Q: What does HSE06 (partly with r²SCAN force constants) + T-matrix and Boltzmann transport give for Ir at a substitutional site in diamond-cubic Ge in #227 (charge state -1, free-carrier scattering neglected, defect concentration 1 × 10²⁰ cm⁻³) (remark: the same calculation in r2SCAN missed its lab check on dopants that give free carriers; rough, as its electronic state depends on the k-points; rough, as an atom is too loosely held to be harmonic; the force constants are rough)?
A: The average defect scattering rate of 0.5 THz phonons from the force-constant difference alone is 26 ns⁻¹, the average defect scattering rate of 1 THz phonons from the force-constant difference alone is 60 ns⁻¹, the average defect scattering rate of 1.5 THz phonons from the force-constant difference alone is 24 ns⁻¹, the average defect scattering rate of 2 THz phonons from the force-constant difference alone is 41 ns⁻¹, the average defect scattering rate of 3 THz phonons from the force-constant difference alone is 62 ns⁻¹ and the average defect scattering rate of 4 THz phonons from the force-constant difference alone is 17 ns⁻¹.

Task: estimate the r²SCAN on r²SCAN+rVV10 geometries result for a surface Al atom (bonded to 6 Al, and to N of the adsorbate; 0.9 Å above the adsorbate-free surface's top heavy atom) beside intact adsorbed HfCp(NMe2)3 on bare Al(111) (coverage 0.91 per nm²).
Answer: Al Bader charge (ground state) 0.62 e and QTAIM charge of Al in the presence of the core hole, including the hole's charge -0.38 e

Task: estimate the PW6B95-D3(BJ)//ωB97X-D3(BJ) result for the reactant complex of the gas-phase ligand exchange IrHF5 + AlH3 → IrH2F4 + AlH2F (quartet) (remark: not checked against measurements; strong spin-orbit coupling is left out).
Answer: enthalpy change from the free reactants at 298 K -293.1 kJ/mol

Q: What does PBEsol on HSE06 geometries give for Rh substituting for Si in beta-Si3N4 (charge 0, spin 1/2, about Cs symmetry, nucleus: N with 2 Si at 1.69 to 1.71 Å and 1 Rh at 1.95 Å, 1.95 Å from the atom with the most spin, mean of 2 alike)?
A: The ¹⁴N Fermi contact hyperfine constant is 5.68 MHz, the ¹⁴N anisotropic hyperfine constant b (A∥ = a + 2b) is 4.90 MHz, the ¹⁴N quadrupole coupling constant e²qQ/h is -2.49 MHz and the net unpaired spin inside the atomic Voronoi polyhedron is 0.091 electrons.